First-principles data

## Cr2Ni5Pt in I4/mmm
rev-vdW-DF2 results
remark: doubtful: it includes the strain energy of another functional's geometry
alloy formation enthalpy from the Pm-3m parent compounds CrPt3 and CrNi3: -4.947 meV per atom

## Pt5NiCr2 in I4/mmm, No. 139
DFT (PBEsol) results
alloy formation enthalpy from the Pm-3m parent compounds CrPt3 and CrNi3: -10.4 meV per atom
Voigt-Reuss-Hill Poisson ratio ν_VRH: 0.294
polycrystalline longitudinal sound velocity: 4.941 km/s
transverse acoustic velocity vT in polycrystalline form: 2.671 km/s
Debye temperature from elastic wave velocities: 369.3 K